DFT results

* Pb7SnS8 [P4/mmm], As substituting for S (site 3 of 4), 1 in 16: PET-MAD-S 1.6 (machine-learned potential) substitution energy 1.53 eV
* trigonal InSiTe3 [P-31m], Mo-on-Te substitution (Mo_Te), 1 in every 18 substituted: r²SCAN (remark: doubtful: it includes the strain energy of another functional's geometry) substitution energy 3.41 eV
* tetragonal Al2Ga5PAs6 [I-4m2], Te-on-As substitution (Te_As) (site 2 of 3), 1 in every 12 substituted: MACE-MPA-0 (machine-learned potential) substitution energy 0.30 eV
* VTc [Pm-3m], Cd substituting for Tc, 1 in 16: PET-OMat-S (machine-learned potential) substitution energy 2.20 eV
* tetragonal perovskite SrCsCl3, Se-on-Cl substitution (Se_Cl) (2-fold site), 1 in every 18 substituted: HSE substitution energy 3.09 eV
* tetragonal GaZn2AuBa [I4mm], Eu-on-Ba substitution (Eu_Ba), 1 in every 5 substituted: MACE-MPA-0 (machine-learned potential) substitution energy -0.06 eV
* Pd9Sn2Bi [P4/mmm], Zn substituting for Sn, 1 in 4: HSE substitution energy 0.55 eV
* MgCd2Zn4S7 [Cm], Cl substituting for S (site 6 of 7), 1 in 14: PET-OMat-S+D3(BJ) (machine-learned potential) substitution energy 0.43 eV
* tetragonal MoSi7C8 [I-4m2], Ge-on-Si substitution (Ge_Si) (site 1 of 2), 1 in every 14 substituted: TM (remark: doubtful: it includes the strain energy of another functional's geometry) substitution energy 1.23 eV
* stannite SnHgCu2S4, Ge-on-Sn substitution (Ge_Sn), 1 in every 4 substituted: r²SCAN substitution energy 0.12 eV
* rhombohedral Te4O9 [R-3], Ag-on-Te substitution (Ag_Te) (6-fold site), 1 in every 8 substituted: MACE-MPA-0+D3(BJ) (machine-learned potential) substitution energy 6.78 eV
* monoclinic CaOF [C2/m], Cl-on-O substitution (Cl_O), 1 in every 8 substituted: r2SCAN+D4 substitution energy 1.67 eV